Relaxed structures from a DFT study of the reaction CH3OH* → CH2OH* + H* on Ru(10-15) precovered with 2.2 tmm per nm²

They can include metastable forms and reference structures, such as a clean host or a free molecule. Learned potentials proposed many of the starting structures, and made any amorphous part.

A slab (C12H18Ru80), relaxed in rev-vdW-DF2 with the first 40 atoms held:
110
Lattice="12.5651 0 0 -1.1695 10.7792 0 0 0 25" pbc="T T F"
Ru 6.883 0.747 6
Ru 6.591 3.442 6
Ru 6.299 6.136 6
Ru 6.006 8.831 6
Ru 0.308 0.034 6.134
Ru 0.016 2.728 6.134
Ru -0.276 5.423 6.134
Ru -0.569 8.118 6.134
Ru 4.544 1.856 6.803
Ru 4.252 4.551 6.803
Ru 3.96 7.246 6.803
Ru 3.667 9.941 6.803
Ru 10.535 1.143 6.937
Ru 10.242 3.838 6.937
Ru 9.95 6.533 6.937
Ru 9.657 9.227 6.937
Ru 2.498 0.271 7.607
Ru 2.205 2.966 7.607
Ru 1.913 5.661 7.607
Ru 1.621 8.355 7.607
Ru 8.196 2.252 7.741
Ru 7.903 4.947 7.741
Ru 7.611 7.642 7.741
Ru 7.318 10.337 7.741
Ru 0.159 1.381 8.411
Ru -0.134 4.075 8.411
Ru -0.426 6.77 8.411
Ru -0.718 9.465 8.411
Ru 6.149 0.667 8.544
Ru 5.857 3.362 8.544
Ru 5.564 6.057 8.544
Ru 5.272 8.752 8.544
Ru 10.385 2.49 9.214
Ru 10.092 5.185 9.214
Ru 9.8 7.88 9.214
Ru 9.508 10.574 9.214
Ru 3.81 1.777 9.348
Ru 3.518 4.471 9.348
Ru 3.225 7.166 9.348
Ru 2.933 9.861 9.348
Ru 8.346 0.907 10.016
Ru 8.051 3.602 10.017
Ru 7.766 6.295 10.016
Ru 7.473 8.985 10.028
Ru 1.762 0.192 10.114
Ru 1.476 2.887 10.122
Ru 1.184 5.58 10.115
Ru 0.899 8.28 10.13
Ru 5.994 2.014 10.77
Ru 5.702 4.707 10.774
Ru 5.421 7.408 10.752
Ru 5.119 10.095 10.776
Ru 11.981 1.292 10.942
Ru 11.673 3.995 10.936
Ru 11.385 6.692 10.93
Ru 11.092 9.385 10.948
Ru 3.627 3.12 11.624
Ru 3.341 5.811 11.634
Ru 3.051 8.513 11.641
Ru 3.917 0.42 11.652
Ru 9.652 2.412 11.702
Ru 9.342 5.106 11.73
Ru 9.041 7.784 11.744
Ru 8.738 10.496 11.722
Ru 1.602 1.568 12.319
Ru 1.266 4.216 12.334
Ru 0.987 6.929 12.327
Ru 0.715 9.599 12.329
Ru 7.53 0.801 12.454
Ru 7.292 3.496 12.504
Ru 6.954 6.24 12.455
Ru 6.677 8.891 12.485
Ru 11.938 2.666 13.128
Ru 11.586 5.375 13.087
Ru 11.309 8.004 13.083
Ru 4.996 4.66 13.239
Ru 4.633 7.285 13.248
Ru 11.014 10.743 13.162
Ru 5.25 1.936 13.255
Ru 4.433 10.009 13.316
C 7.915 3.415 14.589
H 9.743 0.306 14.712
H 8.433 2.471 14.799
H 8.536 4.295 14.793
H 6.797 9.069 14.939
C 9.588 10.707 14.857
C 6.539 3.478 15.03
C 5.911 9.728 14.989
C 0.54 0.253 15.162
C 11.802 0.856 15.188
C 11.593 2.307 15.195
C 5.889 4.755 15.175
H 1.423 0.891 15.269
C 5.802 2.262 15.289
H 6.575 5.601 15.296
C 4.618 7.619 15.337
C 4.662 9.079 15.318
H 9.645 9.687 15.252
C 3.48 9.89 15.306
H 2.518 9.375 15.378
H 6.146 10.714 15.392
H 10.574 2.616 15.461
H -0.517 10.024 15.57
H 4.67 0.112 15.733
H 6.399 1.44 15.691
H -0.21 2.874 15.747
H 3.664 7.198 15.692
H 4.856 2.404 15.833
H 5.479 7.163 15.834
H 5.028 4.788 15.858
